Computed values

When Sc3Ag2Zn (#123) is calculated with HSE06 (remark: without LO-TO splitting), the highest zone-center phonon frequency is 199 cm⁻¹. When Rb2LiIrI6 (#164) is calculated with HSE06 (remark: without LO-TO splitting), the highest zone-center phonon frequency is 221 cm⁻¹.